Crystal; Space group; Case; Theory; Remark; Result
Na₃HF₂; Immm, #71; -; GGA-PBEsol; -; static k value 6
LaSnSbSe₆; P312, #149; -; GGA-PBEsol; -; ΔHf -0.5 eV/atom
BaTeBr; Immm, #71; -; MS2; doubtful: it includes the strain energy of another functional's geometry; ΔHf -1.9 eV/atom
barium hexafluoridoplatinate(IV); R-3m, #166; -; DFT-LDA; -; "elastic constant C33 169.9 GPa; elastic constant C44 19.80 GPa; ν_VRH 0.347; polycrystalline longitudinal sound velocity 4.345 km/s; transverse sound velocity vt of the polycrystalline aggregate 2.102 km/s; elastic-constant Debye temperature TD 296.6 K"
dimolybdenum trioxide; R-3c, #167; -; GGA-PBEsol; -; ΔHf -1.8 eV/atom
LiNaSO₄; I-4, #82; -; GGA-PBEsol; -; theoretical E_gap 5.6 eV
P₂Se; P2₁/m, #11; -; BEEF-vdW; -; theoretical Eg^dir 0.314 eV
Ba₂LiO₂Br; R-3m, #166; -; GGA-PBEsol; -; incompressibility 45 GPa
Cd3Zn3S2Te4; Cm; -; r2SCAN+D3(BJ); -; ΔHf -0.6 eV/atom
Al₃GaP₂Sb₂; Pm, #6; -; TM; -; average volume per atom 24 Å^3/atom
Ni3Zn; Pm-3m; -; GGA-PBEsol; without LO-TO splitting; highest phonon wavenumber at q = 0 (without LO–TO splitting) 285 cm^-1
Re₂STe₃; P-3m1, #164; -; r2SCAN+rVV10; -; ΔHf 0.1 eV/atom
Na₃AgBr₃I; Pm-3m, #221; -; HSE06 hybrid DFT; -; highest Γ-point phonon frequency of the simulation cell 190.1 cm^-1
AgTaNbMo₃; Cmm2, #35; -; HSE06 hybrid DFT; -; theoretical E_gap 0.0 eV
B₂AsSb; R3m, #160; +3% uniaxial strain along [1-100], other dimensions held; GGA-PBEsol; -; "strain energy Es 10.85 meV/atom; uniaxial tensile stress (negative in compression) 7.187 GPa"
Sr₂Au; Pnnm, #58; +2.4% biaxial strain in the (010) plane, other dimensions held; OFR2; -; "DOS within ~0.2 eV of EF 0.621 states/eV per atom; strain energy Es 5.314 meV/atom; average of the two in-plane principal stresses (tension taken as positive) 1.058 GPa"